Simulation summary

Q: What does PET-OMAD-S (machine-learned potential) give for Au4ZnHgGe2S8 (Pm)?
A: The ΔHf is -0.2 eV per atom.

Task: estimate the MACE-MPA-0 (machine-learned potential) result for ZnCd7S8 (Cm).
Answer: ΔHf -0.7 eV per atom

Q: What does r2SCAN give for monoclinic Li2BaCd2SiGe (No. 12) (remark: doubtful: it includes the strain energy of another functional's geometry)?
A: The ΔHf is -0.4 eV per atom.

Task: estimate the r²SCAN+rVV10 result for monoclinic Cu2Al2Se3Te (No. 5) (remark: doubtful: it includes the strain energy of another functional's geometry).
Answer: ΔHf -0.6 eV per atom

Q: What does MACE-MPA-0 (machine-learned potential) give for monoclinic Cd3Zn2HgO6 (No. 12)?
A: The ΔHf is -1.0 eV per atom.

Q: What does r2SCAN give for hexagonal Zn2Mo3O8 (No. 186) (remark: doubtful: this method may have relaxed the cell to another structure than the given one)?
A: The ΔHf is -1.9 eV per atom.

Q: What does HSE06 give for orthorhombic CaPtP (No. 26) (remark: doubtful: it includes the strain energy of another functional's geometry)?
A: The ΔHf is -1.3 eV per atom.

Task: estimate the rev-vdW-DF2 result for monoclinic Hf3S2Se2Te2 (No. 5).
Answer: ΔHf -1.3 eV per atom

Q: What does HSE06 give for tetragonal HfO2 (No. 125) (remark: doubtful)?
A: The ΔHf is -3.6 eV per atom.
Measurements on HfO2 (phase not stated) find a formation enthalpy of -271.1 kcal/mol, or -3.919 eV/atom (298 K).

Task: estimate the PBEsol result for Co2Ag2Cu (C2/m).
Answer: ΔHf 0.3 eV per atom

Task: estimate the PBEsol result for orthorhombic BaSr3Sb4O14 (No. 38).
Answer: ΔHf -2.1 eV per atom

Task: estimate the rVV10 result for monoclinic In2Po5 (No. 12).
Answer: ΔHf -0.1 eV per atom

Q: What does PBEsol give for an atomically thin sheet of tetragonal ZrOTe (No. 129) (layer number N = 1) (remark: doubtful: it includes the strain energy of another functional's geometry)?
A: The ΔHf is -2.2 eV per atom.

Q: What does PBEsol give for Sn3CSi12 (Fmm2)?
A: The ΔHf is 0.2 eV per atom.

Task: estimate the HSE06 result for monoclinic WMo10 (No. 12) (remark: doubtful: it includes the strain energy of another functional's geometry).
Answer: ΔHf 0.0 eV per atom

Q: What does TM give for Mg6La2Ge3 (P-62m) (remark: doubtful: it includes the strain energy of another functional's geometry)?
A: The ΔHf is -0.5 eV per atom.

Task: estimate the r²SCAN+D3(BJ) result for In3GaSe4 (Cm).
Answer: ΔHf -0.7 eV per atom

Q: What does r²SCAN+D3(BJ) give for trigonal ZrHf2Se6 (No. 162)?
A: The ΔHf is -1.6 eV per atom.

Q: What does r²SCAN+rVV10 give for orthorhombic Ni2SnSb (No. 59) (remark: doubtful: it includes the strain energy of another functional's geometry)?
A: The ΔHf is -0.3 eV per atom.

Q: What does PET-OMat-S (machine-learned potential) give for tetragonal TaCuZn2 (No. 99)?
A: The ΔHf is 0.0 eV per atom.

Task: estimate the PBEsol result for tetragonal RhCu8 (No. 139).
Answer: ΔHf 0.0 eV per atom

Task: estimate the PBEsol result for monoclinic Mg6Pt5Ag (No. 10).
Answer: ΔHf -0.7 eV per atom

Q: What does r²SCAN+rVV10 give for MoCrAsP3 (Cm)?
A: The ΔHf is -0.3 eV per atom.

Task: estimate the PBEsol result for tetragonal ScZrBi (No. 129).
Answer: ΔHf -0.6 eV per atom